Simulation summary

1. Sb₅Ga₃N₄As₄ (space group R3m): DFT (LDA) electronic DOS in a window of about ±0.4 eV centered on the Fermi energy 0.255 states/eV per atom
2. La₂BiTe (space group Pmmm): DFT-HSE06 electronic DOS in a window of about ±0.4 eV centered on the Fermi energy 0.411 states/eV per atom
3. Pd₅PtSn₈ (space group P2/m): optB88-vdW electronic DOS in a window of about ±0.4 eV centered on the Fermi energy 0.368 states/eV per atom
4. Ga₅AlN₂Sb₄ (space group P3m1): DFT-PBEsol electronic DOS in a window of about ±0.4 eV centered on the Fermi energy 0.164 states/eV per atom
5. Mn₄GaAl₃ (space group Pmmm), FM spin arrangement: MVS electronic DOS in a window of about ±0.4 eV centered on the Fermi energy 0.626 states/eV per atom, spin polarization P close to the Fermi level -32.84 %, highest spin magnetic moment among all atomic sites 3.247 μB
6. MoWSi₄ (space group P4/nmm): DFT-HSE06 electronic DOS in a window of about ±0.4 eV centered on the Fermi energy 0.052 states/eV per atom
7. TaWS₃Se (space group P3m1): rVV10 electronic DOS in a window of about ±0.4 eV centered on the Fermi energy 0.365 states/eV per atom, Hill shear modulus 30.40 GPa, VRH Young's modulus 77.22 GPa, single-crystal elastic constant C11 191.7 GPa, single-crystal elastic constant C12 55.67 GPa, single-crystal elastic constant C13 11.16 GPa
8. Mg₄La₄BiP₃O₂ (space group Amm2): optPBE-vdW electronic DOS in a window of about ±0.4 eV centered on the Fermi energy 0.491 states/eV per atom
9. CrIr₂ (space group I4/mmm), same cell size and shape as CrPt₂: rSCAN electronic DOS in a window of about ±0.4 eV centered on the Fermi energy 0.900 states/eV per atom, highest spin magnetic moment among all atomic sites 2.852 μB
10. Ti₂MnF₉ (space group P3̄m1): WC electronic DOS in a window of about ±0.4 eV centered on the Fermi energy 0.431 states/eV per atom, spin polarization P close to the Fermi level 73.41 %, highest spin magnetic moment among all atomic sites 4.414 μB
11. Cu2SnSb (space group Amm2): DFT (LDA) (remark: doubtful) electronic DOS in a window of about ±0.4 eV centered on the Fermi energy 0.416 states/eV per atom
12. ZrNi₆Ge₆ (space group P6/mmm): DFT-r2SCAN electronic DOS in a window of about ±0.4 eV centered on the Fermi energy 0.582 states/eV per atom, Hill shear modulus 69.82 GPa, VRH Young's modulus 183.7 GPa, single-crystal elastic constant C11 231.9 GPa, single-crystal elastic constant C12 121.6 GPa, single-crystal elastic constant C13 106.3 GPa
13. Si₂CGe (space group Cmm2), uniaxial strain ε = +1% along [001]: DFT (LDA) electronic DOS in a window of about ±0.4 eV centered on the Fermi energy 0.058 states/eV per atom
14. Ta₂HfGe₃C₆ (space group P3m1): SCAN electronic DOS in a window of about ±0.4 eV centered on the Fermi energy 0.283 states/eV per atom
15. CaTi₂O₄ (space group Cmcm), (001)-plane biaxial strain: -0.5%: GFN1-xTB (tight binding) electronic DOS in a window of about ±0.4 eV centered on the Fermi energy 1.325 states/eV per atom
16. LiAgCu4Ga2S8 (space group Amm2), +2% biaxial strain in the (010) plane, other dimensions held: DFT-PBEsol electronic DOS in a window of about ±0.4 eV centered on the Fermi energy 0.647 states/eV per atom, strain energy 7.013 meV/atom, mean biaxial stress (tension positive) 2.983 GPa